First-principles data

* MoSi2 (space group I4/mmm), Rh on Si's site: r²SCAN (remark: not checked against measurements) ΔEf relative to the most stable Rh site (Mo-rich limit set by E_f = 0 for a native defect) 0.00 eV, ΔEf relative to the most stable Rh site (Si-rich limit set by E_f = 0 for a native defect) 6.81 eV, ΔEf relative to the most stable Rh site (midpoint chemical potentials) 2.39 eV
* reaction Al(acac)Cl* → AlCl* + acac* on Al-terminated RuAl(100), acac: acetylacetonate: RPBE//rev-vdW-DF2 (remark: this method puts whole depositions too far uphill) reaction energy E_rxn, non-interacting separate adsorbates 1.43 eV
* Si0.25Ge0.75(001)-2×1:H (termination intact outside the reaction site), band of the antisymmetric Si-H stretch of SiH3 bonded to Si (4 modes per cell) at the reacting site after the step Si2H6(g) → SiH3* + SiH3* (at the two atoms of one dimer (bare Si and bare Si)), supercell cross-section 2.5 nm²: PBEsol (remark: the product may have lower forms) intensity-weighted ⟨ν̃_harm⟩ 2141 cm⁻¹
* bare TiN(100) surface, surface Ti atom (bonded to 5 N, and to O of the adsorbate; 0.1 Å below the adsorbate-free surface's top heavy atom) beside intact adsorbed acetic acid, coverage 0.86 × 10¹⁴ cm⁻²: PBEsol ΔSCF on r²SCAN+rVV10 geometries (remark: its lab check passed, but had no case like this; its calibration, in a metal, may not carry over) Fermi-referenced Ti 2p3/2 XPS binding energy calibrated to a single measured peak 454.91 eV
* Al on Hf's site in a stack of amorphous HfO2 between Pt(111) electrodes, 3.1 Å from the electrode's outer plane at interface 1, in the amorphous HfO2, at a site bonded to 6 O, 9.9×10¹³ per cm²: HSE06 (remark: one site in one model; run without spin; a hybrid's energy for a metal is a doubtful reference; not checked against measurements) ΔHf at the electrode Fermi level vs. fcc Al and hcp Hf 2.39 eV
* Si(111), with one H on each top Si atom, etch step Cl2(g) → Cl (on a further Si) + Cl (on a further Si), with the surface's Si-Si and Si-Si parted (the first reaction of Cl2 near the Si-Si back bond of (*Si)SiCl3; once the site has reacted with 2 HCl), 1.15 nm² cell: RPBE//r²SCAN+rVV10 (remark: r2SCAN+rVV10 missed its lab check on barriers; another bond may react more easily) E(TS) − E(adsorbed state) 0.95 eV, energy of the transition state relative to the isolated reactants 1.10 eV, reverse barrier 1.12 eV, highest overall barrier between any state and a later state on the energy profile 1.10 eV
* bare CoSi2(111), ending in a Si-Co-Si trilayer, C atom (bonded to 3 H and N; one of 6 alike) of intact adsorbed HfCp(NMe2)3, coverage 0.91 per nm²: r²SCAN ΔSCF on r²SCAN+rVV10 geometries (remark: not checked against measurements) ΔEB(C 1s) relative to gas-phase CpHf(NMe2)3 (C bound to 3 H and N), with Φ of the adsorbate-free surface added to the adsorbate's EB 0.16 eV, initial-state part of the C 1s shift (relative to C bonded to 3 H and N in gaseous HfCp(NMe2)3, after adding the adsorbate-free surface's work function) 2.25 eV, final-state (screening) part of the C 1s shift (relative to C bonded to 3 H and N in gaseous HfCp(NMe2)3, after adding the adsorbate-free surface's work function) -2.09 eV
* gaseous GeCl4(PH3): PBE0-D3(BJ) Ge-Cl bond distance, center to ligand 2.115 Å, Ge-P bond distance, center to ligand 4.079 Å, q_IAO of the central Ge 1.03 e, central-atom Ge charge from Bader charge analysis 1.99 e
* H-containing amorphous SiBCN (8 at.% H, simulated as Si28B24N54C8H10), reaction Si-N + HF → Si-F + H-N of one molecule with one Si-N bond, at the TS geometry, for one 1.78 Å bond chosen as representative, with 4 N around the Si under attack and 3 Si around the leaving N, at 111° and 122° to the bond: r²SCAN+rVV10 (remark: the glass is a bond-switching model) Bader charge on the attacked Si atom 3.07 e, AIM charge on the departing nitrogen atom -2.22 e, Bader charge q of the F from the incoming molecule -0.79 e, atoms-in-molecules (AIM) net charge of the transferred hydrogen 0.63 e
* amorphous-phase InGaZnO4, Ga atom (neighbours O at 1.88, 1.90 and 1.90 Å; H at 1.53 Å; nearest metal Ga at 3.20 Å; 1.53 Å from the defect) at an O vacancy holding one H (charge -1; as H on metal; the missing O was bonded to 1 In, 1 Ga and 1 Zn; nearest metals In at 1.9 Å, Ga at 2.1 Å, Zn at 2.1 Å, Ga at 2.8 Å and Ga at 3.2 Å): r²SCAN (remark: such values missed their lab check; a learned potential made the glass; it may ionize in a larger cell; metals trap two of the electrons, and in HSE06 such forms are almost never as stable as charge +1) ⁷¹Ga quadrupolar coupling constant C_Q -34.1 MHz, electric field gradient asymmetry parameter 0.24
* gas-phase reaction SiH2Me2 → SiH2Me + Me: ωB97M(2)//PBE0-D3(BJ) bond dissociation enthalpy at 298 K 383.0 kJ/mol
* native-oxide model for ruthenium consisting of a disordered RuO2 layer on Ru(0001) with 3.8 OH per square nanometre, acetylacetone (enol) adsorbed, simulation cell cross-section 1.57 nm²: r²SCAN+rVV10 (remark: one patch of a glass that a learned potential made) shortest distance from the molecule's O to the surface's Ru 2.21 Å, shortest distance from the molecule's H to the surface's O 2.09 Å, shortest distance from the molecule's O to the surface's H 2.24 Å, sum of the Bader net atomic charges over the adsorbed molecule 0.15 e
* AlN(10-10) passivated with one NH2 group on every outermost Al and one H atom on every outermost N, band of the C-H stretch of CH3 bonded to N (the 2nd highest in wavenumber of 3 such; 2 modes per cell) at the reacting site after the step N-H* + Hf(NEtMe)4 → N-Hf(NEtMe)3* + HNEtMe, supercell cross-section 0.9 nm²: PBEsol (remark: the product may have lower forms) bond length averaged over the stretching bonds 1.112 Å
* InLaPt4 (space group #216), structure optimized with r2SCAN: r²SCAN + SOC ρ₀ × λ, isotropic constant electron mean free path 24.1 ×10⁻¹⁶ Ω m²
* amorphous In-Ga-Zn oxide (In:Ga:Zn = 1:2:1), O atom (bonded to 4 In; 2.93 Å from the defect) at an O vacancy holding one H (charge -1; as H on metal; the missing O was bonded to 1 In, 2 Ga and 1 Zn; nearest metals Ga at 1.8 Å, In at 2.0 Å, In at 2.2 Å, Zn at 2.5 Å and In at 3.2 Å): r²SCAN (remark: not checked against measurements; a learned potential made the glass; the structure isn't a minimum in HSE06; metals trap two of the electrons, and in HSE06 such forms are almost never as stable as charge +1; without the cell's charged background, about 0.2 eV higher per unit of positive charge; with the core hole its sign may differ) initial-state O 1s binding energy relative to the average for oxygen in the defect-free film -0.24 eV, O 1s binding energy shift without final-state effects, relative to the same atom in the absence of the defect -0.21 eV
* polar orthorhombic (Pca21) Hf0.5Zr0.5O2 with Sc on 6.25% of the cation sites and F on 3.12% of the anion sites, cell and ions relaxed to zero stress, single Hf15Zr15Sc2O62F2 SQS cell, single-domain state, 1 along the long axis, 3 along P measured from the fluorite phase: LDA (remark: not checked against measurements) C44 89 GPa, C55 95 GPa, C66 132 GPa
* O vacancy with added S near the amorphous Al2O3/amorphous In3GaZn2O8 interface, 0.4 Å into the a-In3GaZn2O8 from interface 1: HSE06 (remark: one site in one model) integrated spin density in charge state 0 0.00 Bohr magnetons, closest-neighbor bond length of the S atom, to Ga, charge state 0 2.243 Å, partial charge of the sulfur atom from intrinsic atomic orbitals, charge state 0 -0.60 e
* bare (110) face of tungsten, reaction RuCp2 → C10H9Ru* + H* (by C-H scission; RuCp2 = bis(cyclopentadienyl)ruthenium), simulation cell cross-section 1.13 nm²: r²SCAN+rVV10 (remark: this method missed its lab check on barriers; crowded by its periodic images) apparent barrier (transition state vs. separated reactants) -3.43 eV
* β-Si3N4(0001) surface with 6.0 NH2/nm² and 6.0 NH/nm², reaction N-H* + SiH2Cl2 → N-SiHCl2* + H2 (first ligand exchange), slab area 1.50 nm² per cell: r²SCAN+rVV10 (remark: other bonds change too) energy of the slab's highest occupied state with respect to vacuum after reaction and desorption of any gaseous byproduct -4.79 eV, slab LUMO energy relative to vacuum after the reaction step (any gaseous product removed) -0.76 eV, post-step minus pre-step surface dipole moment per cell (outward positive, any released gas excluded) -0.45 e Å
* B4Rh8Zn5 (space group #65), r²SCAN meta-GGA geometry, axes labelled b, a, c from longest to shortest: LAK + Boltzmann transport with a constant mean free path (remark: the same calculation in r2SCAN missed its lab check; so anisotropic that a polycrystal's value can lie far from the mean) ordinary low-field Hall coefficient RH for B ∥ a at 295 K (negative for electrons) 3.33 ×10⁻¹⁰ m³/C, ordinary Hall coefficient R0 at 295 K in a weak field parallel to b (negative for electron-like carriers) 2.23 ×10⁻¹⁰ m³/C, low-field ordinary Hall coeff. (295 K, B ∥ c, n-type negative) -0.530 ×10⁻¹⁰ m³/C, ordinary RH at 295 K (low-field limit, directional average, negative if electron-like) 1.68 ×10⁻¹⁰ m³/C
* gamma''-NbNi3 (space group I4/mmm), r2SCAN structure: HSE06 + Boltzmann transport with a constant mean free path (remark: the same calculation in r2SCAN missed its lab check) apparent carrier density 1/(e·abs(⟨RH⟩)) at 295 K 6.44 ×10²² cm⁻³, ratio of Hall mobility to mean free path (in nm) at 295 K 0.722 cm2/V·s
* the gas-phase dissociative ionization e⁻ + BMe2(OSiMe3) → BMe2 + OSiMe3⁺ (rearranged) + 2 e⁻: PBE0-D3(BJ)//ωB97X-D3(BJ) (remark: not checked against measurements) 0 K thermochemical limit for the reaction 12.24 eV
* ordered GeSe0.75S0.25 (space group #2), Cr(i) center, chemically ordered alloy, elemental reservoirs (Δμi = 0 for all species): HSE06 (remark: a lower state may be missing; a hybrid suits this metal reservoir poorly; not checked against measurements) formation energy ΔEf with the Fermi level at the center of the bandgap 0.85 eV, ground-state defect charge for EF − EV = Eg/2 1 e, charge-state +2 formation energy (EF at the VB maximum) -0.56 eV, charge-state +1 formation energy (EF at the VB maximum) 0.11 eV, charge-state 0 formation energy (EF at the VB maximum) 1.08 eV
* the reaction Ti(CH3NCH2)(N(CH3)2)3* → Ti(N(CH3)2)3* + CH3NCH2* on Al-terminated Al3Ti(110): r²SCAN+rVV10//rev-vdW-DF2 (remark: the same calculation in rev-vdW-DF2 missed its lab check; the barrier may be too low, as DFT didn't follow the whole path) forward activation barrier from the adsorbed reactant 0.62 eV
* amorphous Si40C44H60 (SiC:H, [H] = 42 at.%), reaction Si-C + H2O → Si-OH + H-C of one molecule with one Si-C bond, at one typical 1.9 Å bond of the attacked SiC4 unit, leaving-group C attached to 2 H and 2 Si, its other bonds at 106°, 108° and 109° to this one: rev-vdW-DF2 on r²SCAN+rVV10 geometries (remark: not checked against measurements; the glass is a bond-switching model) initial-state energy (molecule next to the bond) referenced to the free gas and the bare glass -0.16 eV
* NiAl grain boundary (CsCl prototype, asymmetric tilt, rotation axis [110], rotation angle 24.7°, GB planes (-6 6 5)/(-7 7 1)): PBEsol + Landauer transport (remark: the same calculation in r2SCAN missed its lab check on pure metals' clean boundaries; a lower structure may exist; a form of nearly equal energy has another resistance) area-normalized resistance 0.744 fΩ m², R̄ (incident from (-6 6 5) grain) 45.0 %, R̄ (incident from (-7 7 1) grain) 43.0 %, G/A (Landauer) 0.5915 ×10¹⁵ S/m²
* monoclinic HfO2 (space group P21/c), interstitial Ta, charge +2, spin 1/2, about C1 symmetry, nucleus: Hf with 7 O at 2.11 to 2.24 Å and 1 Ta at 2.76 Å, 2.76 Å from the atom with the most spin: HSE06 (remark: hardly checked against measurements for such a metal; the isotropic part lacks core polarization) ¹⁷⁷Hf principal hyperfine coupling constant (smallest in magnitude) 35.0 MHz, hafnium-177 hyperfine interaction tensor eigenvalue with the middle absolute value 41.6 MHz, hafnium-177 hyperfine interaction tensor eigenvalue farthest from zero 67.5 MHz
* gaseous AlH(NMe3), name: hydrido(trimethylamine)aluminium: binary-encounter-Bethe (BEB) theory on Hartree-Fock orbitals with an ωB97M-V threshold (remark: not checked against measurements) total electron impact ionisation cross-section at 8 eV 0.988 Å², total electron impact ionisation cross-section at 10 eV 2.22 Å², total electron impact ionisation cross-section at 12 eV 3.26 Å², total electron impact ionisation cross-section at 15 eV 4.74 Å², total electron impact ionisation cross-section at 20 eV 7.63 Å², total electron impact ionisation cross-section at 30 eV 11.7 Å²
* Si-O hydrolysis step in acidic wet etching of SiO2 (modeled by the Si(OH)2F-OSiH3 cluster) with aqueous H3O⁺, 1 further explicit water, etchant at 1 mol/L, associative path: LC-ωPBE-D3(BJ)/SMD//B3LYP-D4 (remark: this method missed its lab check; in ωB97M-V/SMD it lies below a neighboring minimum, so is no barrier from that side; with so few waters the separated reactants lie too high, so the etchant seems too reactive) ΔG at 25 °C from the separated reactants to the first transition state (Si–O bond formation with hydrogen transfer) 75.0 kJ/mol
* niobium, vacancy-assisted diffusion of substitutional manganese on niobium sites, path: the lowest for long-range travel: RPBE (remark: an unconfirmed saddle; the same calculation in PBEsol missed its lab check) lowest principal value of the elastic dipole difference, saddle point minus orientation-averaged ground state (positive = expansive) 1.0 eV, ΔP2 (ΔP1 ≤ ΔP2 ≤ ΔP3), principal values of the saddle-point elastic dipole minus the orientation-averaged ground-state dipole, positive = expansive 8.2 eV, maximum eigenvalue of the elastic dipole difference P_saddle − ⟨Pgs⟩, with ⟨ ⟩ the average over orientations (positive = expansive) 8.2 eV
* bare InAs(110), surface In atom (bonded to 3 As; 0.7 Å below the surface's top heavy atom; one of 6 alike): r²SCAN+rVV10 d_In-As 2.61 Å
* free-standing h-BN monolayer with an Si adatom: dielectric-dependent range-separated hybrid r²SCAN (remark: such values missed their lab check) (1+/0) level relative to the valence band maximum 2.44 eV, vacuum-aligned ε(+1/0) -5.41 eV, (0/1−) level relative to the valence band maximum 6.09 eV, vacuum-aligned ε(0/-1) -1.75 eV